First-principles data

1. CdZn4Se4Te in Cm: r²SCAN+D3(BJ)-ATM directionally averaged hole effective mass (harmonic mean) 0.281 mₑ